unsupported 5-cation-layer Hf0.5Zr0.5O2 (101) slab cleaved from the tetragonal P42/nmc phase, Miller indices referred to a 3.6 × 3.6 × 5.2 Å cell, alternating Hf and Zr planes, 4 O adsorbed as peroxide per 45 Å² cell on each surface by one-shot HSE06 on r2SCAN+rVV10 orbitals and geometries (remark: not checked against measurements) → E(parent bulk) − E(monoclinic P21/c bulk) 125.9 meV per cation
unsupported 6-cation-layer ZrO2 (001) slab cleaved from the tetragonal P42/nmc phase, 2 O removed from each face of the 26 Å² slab cell with 2 F added for each one, indexed using cell edges of 3.6, 3.6 and 5.2 Å by r2SCAN+rVV10 (remark: not checked against measurements) → E(parent bulk) − E(monoclinic P21/c bulk) 60.9 meV per cation
unsupported 8-cation-layer HfO2 (112) slab cleaved from the tetragonal P42/nmc phase, planes indexed using lattice constants 3.6, 3.6, 5.2 Å, after adsorption of 3 HF on each face of the 36 Å² cell by r2SCAN+rVV10 (remark: not checked against measurements) → E(parent bulk) − E(monoclinic P21/c bulk) 127.8 meV per cation